Simulation summary

1. hexagonal Hf5Si3 (space group P63/mcm), substitutional W on the Si site (WSi), 1 in 12: r²SCAN D(E) averaged from about 0.4 eV below to about 0.4 eV above E_F 0.529 states/eV per atom
2. Ti7Al (space group Fm-3m), Ga substituting for Al, 1 in 4: r²SCAN D(E) averaged from about 0.4 eV below to about 0.4 eV above E_F 1.378 states/eV per atom
3. trigonal TaMoS3Se (space group P3m1), neutral S vacancy (VS) (site 6 of 6), 36-atom cell: rVV10 D(E) averaged from about 0.4 eV below to about 0.4 eV above E_F 0.325 states/eV per atom
4. CaLa2CoBi (space group P4/mmm): r²SCAN D(E) averaged from about 0.4 eV below to about 0.4 eV above E_F 0.542 states/eV per atom
5. AgCu8Se6 (space group R-3): LDA D(E) averaged from about 0.4 eV below to about 0.4 eV above E_F 0.534 states/eV per atom
6. 211 MAX phase Nb2AlC, substitutional Mg on the Al site (MgAl), 25% Mg: r2SCAN+D3(BJ)-ATM+SOC D(E) averaged from about 0.4 eV below to about 0.4 eV above E_F 0.404 states/eV per atom
7. monoclinic HfTa2SnSe8 (space group P2/m), neutral native Ta interstitial (Ta_{i}), 36-atom cell: rVV10 D(E) averaged from about 0.4 eV below to about 0.4 eV above E_F 0.316 states/eV per atom
8. monoclinic Hf2Zr2Al2C5 (space group Cm): PBEsol D(E) averaged from about 0.4 eV below to about 0.4 eV above E_F 0.315 states/eV per atom
9. UCrC2 (space group Pnma), Si substituting for C (6-fold site), 1 in 16: r²SCAN D(E) averaged from about 0.4 eV below to about 0.4 eV above E_F 0.962 states/eV per atom
10. Ag3Ni3TeO8 (space group C2/m), neutral Ag vacancy (site 2 of 2), 30-atom cell: HSE06 D(E) averaged from about 0.4 eV below to about 0.4 eV above E_F 0.006 states/eV per atom, net magnetic moment of the simulation cell (spin only) 9 Bohr magnetons, max. atomic spin moment m_s 1.717 Bohr magnetons
11. Zr6NbC7 (space group R-3m), neutral Zr vacancy (site 2 of 3), 42-atom cell: HSE12 (remark: doubtful: the cell's symmetry or starting geometry may have kept it from a lower structure) D(E) averaged from about 0.4 eV below to about 0.4 eV above E_F 0.146 states/eV per atom
12. orthorhombic ZrTi3N4 (space group Cmmm): r²SCAN D(E) averaged from about 0.4 eV below to about 0.4 eV above E_F 0.414 states/eV per atom
13. TiMo2S6 (space group Cm), Bi substituting for Mo (site 2 of 2), 1 in 6: rVV10 D(E) averaged from about 0.4 eV below to about 0.4 eV above E_F 0.417 states/eV per atom
14. orthorhombic V3Cr3Mn2 (space group Pmmm), substitutional Sn on the Cr site (Sn_{Cr}) (next to 2 Cr and 6 V), 1 in 12: HSE06 D(E) averaged from about 0.4 eV below to about 0.4 eV above E_F 0.296 states/eV per atom
15. hexagonal LuFe4B (space group P6/mmm), substitutional P on the B site (PB), 1 in 6: r²SCAN D(E) averaged from about 0.4 eV below to about 0.4 eV above E_F 0.479 states/eV per atom, DOS spin polarization near E_F -28.22 %, net magnetic moment of the simulation cell (spin only) 51.35 Bohr magnetons, max. atomic spin moment m_s 2.811 Bohr magnetons
16. tetragonal Mn3Ni (space group I4/mmm), substitutional Mg on the Mn site (MgMn) (site 1 of 2), 1 in 24: PBEsol (remark: doubtful) D(E) averaged from about 0.4 eV below to about 0.4 eV above E_F 1.196 states/eV per atom, DOS spin polarization near E_F 24.17 %, net magnetic moment of the simulation cell (spin only) 11.23 Bohr magnetons, max. atomic spin moment m_s 1.602 Bohr magnetons
17. hexagonal Nb3Te4 (space group P63/m): HSE06 D(E) averaged from about 0.4 eV below to about 0.4 eV above E_F 0.292 states/eV per atom
18. tetragonal RhIn5 (space group I4/mcm), substitutional Mg on the In site (MgIn) (10-fold site), 1 in 20: PBEsol D(E) averaged from about 0.4 eV below to about 0.4 eV above E_F 0.426 states/eV per atom
19. hexagonal Be2Ru (space group P63/mmc), neutral Be vacancy (VBe) (site 2 of 2), 36-atom cell: M11-L D(E) averaged from about 0.4 eV below to about 0.4 eV above E_F 0.654 states/eV per atom
20. tetragonal Co2Pd (space group I4/mmm), substitutional Cu on the Pd site (CuPd), 20% Cu: SCAN D(E) averaged from about 0.4 eV below to about 0.4 eV above E_F 0.737 states/eV per atom, DOS spin polarization near E_F -63.70 %, net magnetic moment of the simulation cell (spin only) 19.93 Bohr magnetons, max. atomic spin moment m_s 1.933 Bohr magnetons
21. cubic CoSeS (space group P213): PBEsol D(E) averaged from about 0.4 eV below to about 0.4 eV above E_F 0.732 states/eV per atom
22. A15 Ti3Ir (space group Pm-3n), Zn substituting for Ti, 4.17% Zn: r2SCAN-L D(E) averaged from about 0.4 eV below to about 0.4 eV above E_F 1.254 states/eV per atom
23. tetragonal Ni3Si (space group I4/mmm), neutral Ni vacancy (VNi) (site 1 of 3), 32-atom cell: PBEsol D(E) averaged from about 0.4 eV below to about 0.4 eV above E_F 0.914 states/eV per atom
24. Mg4Au3In (space group R-3m): LDA D(E) averaged from about 0.4 eV below to about 0.4 eV above E_F 0.294 states/eV per atom
25. monoclinic NbW3SSe7 (space group Pm), neutral W vacancy (VW) (site 3 of 3), 24-atom cell: r²SCAN D(E) averaged from about 0.4 eV below to about 0.4 eV above E_F 0.396 states/eV per atom
26. orthorhombic TaWSe4 (space group Pmma): r²SCAN D(E) averaged from about 0.4 eV below to about 0.4 eV above E_F 0.426 states/eV per atom
27. monoclinic IrAu2Zn5 (space group C2/m), neutral Au vacancy (VAu), 32-atom cell: LDA D(E) averaged from about 0.4 eV below to about 0.4 eV above E_F 0.295 states/eV per atom
28. AlB2-type ScB2 (space group P6/mmm), substitutional Ga on the Sc site (GaSc), 25% Ga: LDA D(E) averaged from about 0.4 eV below to about 0.4 eV above E_F 0.302 states/eV per atom
29. orthorhombic NbMoCo6 (space group Pmm2), substitutional W on the Mo site (WMo), 1 in 4: PBEsol D(E) averaged from about 0.4 eV below to about 0.4 eV above E_F 1.119 states/eV per atom, DOS spin polarization near E_F -10.43 %, net magnetic moment of the simulation cell (spin only) 9.893 Bohr magnetons, max. atomic spin moment m_s 0.649 Bohr magnetons
30. hexagonal IrAl3 (space group P63/mmc), substitutional Hf on the Ir site (HfIr), 25% Hf: BEEF-vdW D(E) averaged from about 0.4 eV below to about 0.4 eV above E_F 0.310 states/eV per atom
31. rhombohedral Nb2Mn3Pt (space group R-3m), substitutional Au on the Pt site (AuPt), 1 in 4: HSE06 D(E) averaged from about 0.4 eV below to about 0.4 eV above E_F 0.613 states/eV per atom
32. monoclinic Ba2EuCu6Al3 (space group C2/m): PBEsol (remark: doubtful) D(E) averaged from about 0.4 eV below to about 0.4 eV above E_F 1.026 states/eV per atom